First-principles data

formula, space group, theory, result
ZnPtSbO₆, P3̄1c, r²SCAN, rms displacement along one axis at 0 K (Zn) 0.045 Å; rms displacement along one axis at 0 K (Pt) 0.026 Å; rms displacement along one axis at 0 K (Sb) 0.031 Å; rms displacement along one axis at 0 K (O) 0.053 Å
CsKCa₂Sb₂, P4mm, r2SCAN+rVV10, rms displacement along one axis at 0 K (Cs) 0.052 Å; rms displacement along one axis at 0 K (K) 0.083 Å; rms displacement along one axis at 0 K (Ca) 0.055 Å; rms displacement along one axis at 0 K (Sb) 0.044 Å
Ca₃GaN₃, P6₃/m, r²SCAN, rms displacement along one axis at 0 K (Ca) 0.047 Å; rms displacement along one axis at 0 K (Ga) 0.038 Å; rms displacement along one axis at 0 K (N) 0.058 Å
RbBa₂BiO₅, Immm, r²SCAN, rms displacement along one axis at 0 K (Rb) 0.057 Å; rms displacement along one axis at 0 K (Ba) 0.036 Å; rms displacement along one axis at 0 K (Bi) 0.027 Å; rms displacement along one axis at 0 K (O) 0.067 Å
Nd₂WO₆, P2₁2₁2₁, r²SCAN, rms displacement along one axis at 0 K (Nd) 0.032 Å; rms displacement along one axis at 0 K (W) 0.028 Å; rms displacement along one axis at 0 K (O) 0.057 Å
LiAuF6, R-3, r²SCAN, rms displacement along one axis at 0 K (Li) 0.093 Å; rms displacement along one axis at 0 K (Au) 0.033 Å; rms displacement along one axis at 0 K (F) 0.066 Å
Sr₃NiPtO₆, R3̄c, r2SCAN+U, rms displacement along one axis at 0 K (Sr) 0.038 Å; rms displacement along one axis at 0 K (Ni) 0.044 Å; rms displacement along one axis at 0 K (Pt) 0.025 Å; rms displacement along one axis at 0 K (O) 0.057 Å
double perovskite Sr₂SmSbO₆, -, r²SCAN, rms displacement along one axis at 0 K (Sr) 0.042 Å; rms displacement along one axis at 0 K (Sm) 0.030 Å; rms displacement along one axis at 0 K (Sb) 0.028 Å; rms displacement along one axis at 0 K (O) 0.060 Å
ScVO₃, R3̄, r2SCAN+U, rms displacement along one axis at 0 K (Sc) 0.040 Å; rms displacement along one axis at 0 K (V) 0.037 Å; rms displacement along one axis at 0 K (O) 0.054 Å
Ba₂SrSb₂, P3̄m1, r2SCAN+rVV10, rms displacement along one axis at 0 K (Ba) 0.044 Å; rms displacement along one axis at 0 K (Sr) 0.053 Å; rms displacement along one axis at 0 K (Sb) 0.043 Å
TiNiGe, Pnma, r²SCAN, rms displacement along one axis at 0 K (Ti) 0.042 Å; rms displacement along one axis at 0 K (Ni) 0.040 Å; rms displacement along one axis at 0 K (Ge) 0.036 Å
CuGeS₃, P2₁/m, r2SCAN+rVV10, rms displacement along one axis at 0 K (Cu) 0.051 Å; rms displacement along one axis at 0 K (Ge) 0.043 Å; rms displacement along one axis at 0 K (S) 0.056 Å
Ag3F4, P63/m, r²SCAN, rms displacement along one axis at 0 K (Ag) 0.050 Å; rms displacement along one axis at 0 K (F) 0.080 Å
CuTe₂, Pa3̄, r²SCAN, rms displacement along one axis at 0 K (Cu) 0.055 Å; rms displacement along one axis at 0 K (Te) 0.041 Å
Er₂SiO₄S, Cmce, r²SCAN, rms displacement along one axis at 0 K (Er) 0.031 Å; rms displacement along one axis at 0 K (Si) 0.039 Å; rms displacement along one axis at 0 K (O) 0.055 Å; rms displacement along one axis at 0 K (S) 0.048 Å
Ca₂CrSbO₆, P2₁/m, r2SCAN+U, rms displacement along one axis at 0 K (Ca) 0.047 Å; rms displacement along one axis at 0 K (Cr) 0.036 Å; rms displacement along one axis at 0 K (Sb) 0.027 Å; rms displacement along one axis at 0 K (O) 0.055 Å
Li₄Al₃Si₃O₁₂Cl, P4̄3n, r²SCAN, rms displacement along one axis at 0 K (Li) 0.089 Å; rms displacement along one axis at 0 K (Al) 0.045 Å; rms displacement along one axis at 0 K (Si) 0.042 Å; rms displacement along one axis at 0 K (O) 0.056 Å; rms displacement along one axis at 0 K (Cl) 0.067 Å
BaPd₂P₂, P4/mmm, r²SCAN, rms displacement along one axis at 0 K (Ba) 0.041 Å; rms displacement along one axis at 0 K (Pd) 0.043 Å; rms displacement along one axis at 0 K (P) 0.051 Å
Rb3OI, P63/mmc, r2SCAN+rVV10, rms displacement along one axis at 0 K (Rb) 0.060 Å; rms displacement along one axis at 0 K (O) 0.071 Å; rms displacement along one axis at 0 K (I) 0.054 Å
BaZn(SeO₄)₂, R3̄, r²SCAN, rms displacement along one axis at 0 K (Ba) 0.041 Å; rms displacement along one axis at 0 K (Zn) 0.044 Å; rms displacement along one axis at 0 K (Se) 0.037 Å; rms displacement along one axis at 0 K (O) 0.063 Å
CrTiVSe₄, Cm, r²SCAN, rms displacement along one axis at 0 K (Cr) 0.043 Å; rms displacement along one axis at 0 K (Ti) 0.046 Å; rms displacement along one axis at 0 K (V) 0.044 Å; rms displacement along one axis at 0 K (Se) 0.040 Å
ε-TiO, -, r2SCAN+U, rms displacement along one axis at 0 K (Ti) 0.037 Å; rms displacement along one axis at 0 K (O) 0.049 Å
Ba₄Ir₂O₉, P3̄m1, r²SCAN, rms displacement along one axis at 0 K (Ba) 0.037 Å; rms displacement along one axis at 0 K (Ir) 0.027 Å; rms displacement along one axis at 0 K (O) 0.064 Å
B₆As, R3̄m, r²SCAN, rms displacement along one axis at 0 K (B) 0.050 Å; rms displacement along one axis at 0 K (As) 0.032 Å
GdCoGa₂, Cmmm, r²SCAN, rms displacement along one axis at 0 K (Gd) 0.037 Å; rms displacement along one axis at 0 K (Co) 0.043 Å; rms displacement along one axis at 0 K (Ga) 0.043 Å
Sb₃O₄F, P2₁/c, r²SCAN, rms displacement along one axis at 0 K (Sb) 0.040 Å; rms displacement along one axis at 0 K (O) 0.064 Å; rms displacement along one axis at 0 K (F) 0.075 Å
Mg₂Cd₃Se₅, I4̄m2, r2SCAN+rVV10, rms displacement along one axis at 0 K (Mg) 0.061 Å; rms displacement along one axis at 0 K (Cd) 0.047 Å; rms displacement along one axis at 0 K (Se) 0.046 Å
Nb₂CS₂, R3̄m, r2SCAN+rVV10, rms displacement along one axis at 0 K (Nb) 0.034 Å; rms displacement along one axis at 0 K (C) 0.052 Å; rms displacement along one axis at 0 K (S) 0.045 Å
SrHgGeSe₄, Ama2, r2SCAN+rVV10, rms displacement along one axis at 0 K (Sr) 0.049 Å; rms displacement along one axis at 0 K (Hg) 0.051 Å; rms displacement along one axis at 0 K (Ge) 0.042 Å; rms displacement along one axis at 0 K (Se) 0.046 Å
Rb₂CdCl₂F₂, I4/mmm, r2SCAN+rVV10, rms displacement along one axis at 0 K (Rb) 0.051 Å; rms displacement along one axis at 0 K (Cd) 0.039 Å; rms displacement along one axis at 0 K (Cl) 0.062 Å; rms displacement along one axis at 0 K (F) 0.073 Å
BaPH, R3m, r²SCAN, rms displacement along one axis at 0 K (Ba) 0.042 Å; rms displacement along one axis at 0 K (P) 0.061 Å; rms displacement along one axis at 0 K (H) 0.164 Å
Bi₄VTe₇, P3̄m1, r2SCAN+rVV10, rms displacement along one axis at 0 K (Bi) 0.038 Å; rms displacement along one axis at 0 K (V) 0.048 Å; rms displacement along one axis at 0 K (Te) 0.041 Å